DFT results

F adatom on Mo(110) precovered with 8.9 C atoms per nm², 1.12 nm² cell by rev-vdW-DF2 (remark: the surface itself rearranges; the layer rearranges into a lower form than its reference; the layer has a lower arrangement that the search missed; may include a further rebuilding of the surface) → smallest bond length between F of the adsorbate and Mo of the surface 1.87 Å
adsorption structure of HfF4 on bare, non-hydroxylated β-Mo2N(001), coverage 0.69 per nm², intact by rev-vdW-DF2 (remark: the surface is metastable, as it has a lower form) → shortest F_ads–Mo_surf bond distance 2.19 Å